Computed values

- monolayer ZrSe2 on a polar monolayer of α-In2Se3-type In2S3, 1×1 on 1×1 cells, the polar layer strained to fit, as the polar layer's dipole switches from away from ZrSe2 to toward it: optB86b-vdW (remark: not checked against measurements; rough, as the gap is nearly or fully closed; sensitive to the choice of valence shells) total-energy change per area, ΔE_tot/A 0.79 meV Å⁻²
- monolayer PtSe2 on a polar monolayer of CuBiP2S6, √3×√3 on 1×1 cells, rotated by 30°, the polar layer strained to fit, as the polar layer's dipole switches from away from PtSe2 to toward it: HSE06-D3(BJ) on r2SCAN+rVV10 geometries (remark: not checked against measurements; probably too large, from the D3 term) total-energy change per area, ΔE_tot/A -4.49 meV Å⁻²